Calculated properties

clean, 2×1-reconstructed (001) face of silicon, band of the symmetric C-H stretch of CH3 bonded to Si (one mode per cell) at the reacting site after the step SiH3CH3(g) → SiH2CH3* + H* (at neighbouring atoms of two dimers in one row (bare Si and bare Ge)), 2.4 nm² cell | DFT (PBEsol) (remark: not checked against measurements; the product may have lower forms) | I_IR per cell (E ⊥ surface): 0.0 km/mol
clean Si0.5Ge0.5(001)-2×1, band of the Ge-H stretch of GeH3 bonded to Si (one mode per cell) at the reacting site after the step GeH4(g) → GeH3* + H* (at the two atoms of one dimer (bare Si and bare Si)), 2.5 nm² cell | DFT (PBEsol) (remark: not checked against measurements; the product may have lower forms) | I_IR per cell (E ⊥ surface): 5.0 km/mol
amorphous Si3N4 with 4.3 NH2/nm² and 4.3 NH/nm², band of the scissor of NH2 bonded to Si (5 modes per cell), 1.2 nm² cell | DFT (PBEsol) (remark: not checked against measurements; one small patch, and a learned potential made the glass) | I_IR per cell (E ⊥ surface): 120 km/mol
hydroxylated monoclinic HfO2(-111), with 2.3 terminal OH and 2.3 bridging OH per nm², band of the O-H stretch of hydrogen-bonded OH bonded to two Hf (the 2nd highest in wavenumber of 3 such; one mode per cell) at the reacting site after the step (O)2HfCl2* + H2O → (O)2HfCl(OH)* + HCl (earlier: HfCl4 binds at O-H and loses Cl as HCl, then the grafted group loses Cl as HCl to another O-H), 1.3 nm² cell | r²SCAN+rVV10 (remark: not checked against measurements; the product may have lower forms) | I_IR per cell (E ⊥ surface): 28 km/mol
amorphous SiO2 surface with 4.1 OH groups per nm², band of the C-C stretch of CH bonded to two C (mixed with the bend of CH bonded to two C; the 2nd highest in wavenumber of 4 such; one mode per cell) at the reacting site after the step O-H* + SiPh(OMe)3 → O-SiPh(OMe)2* + MeOH, 1.5 nm² cell | DFT (PBEsol) (remark: not checked against measurements; one small patch, and a learned potential made the glass; the product may have lower forms) | I_IR per cell (E ⊥ surface): 0.0 km/mol
bare AlN(10-10), band of the rock of CH3 bonded to N (the 3rd highest in wavenumber of 4 such; one mode per cell) at the reacting site after the step SiMe3(NMe2) → SiMe3* + NMe2*, 0.9 nm² cell | rev-vdW-DF2 (remark: not checked against measurements; the product may have lower forms) | I_IR per cell (E ⊥ surface): 0.0 km/mol
hydroxylated α-Al2O3(0001) (15.3 bridging OH/nm²), band of the wag of SiH2 bonded to Cl and O (mixed with the scissor of SiH2 bonded to Cl and O; bend of OH bonded to two Al; one mode per cell) at the reacting site after the step O-H* + SiH2Cl2 → O-SiH2Cl* + HCl, 1.4 nm² cell | r²SCAN+rVV10 (remark: not checked against measurements; the product may have lower forms) | I_IR per cell (E ⊥ surface): 17 km/mol
OH/H-terminated Ge(100)-(2×1) (one of each per dimer, all OH on the same side of the dimer row), band of the bend of GeH bonded to three Ge (2 modes per cell) at the reacting site before the step O-H* + MoO2Cl2 → O-MoO2Cl* + HCl, 1.3 nm² cell | rev-vdW-DF2 (remark: not checked against measurements) | I_IR per cell (E ⊥ surface): 0.4 km/mol
GaN(10-10) with all Ga on-top sites singly occupied by NH2 and all N on-top sites by H, band of the N-H stretch of weakly hydrogen-bonded NH bonded to three Ga (6 modes per cell), 1.0 nm² cell | r²SCAN+rVV10 (remark: not checked against measurements) | I_IR per cell (E ⊥ surface): 51 km/mol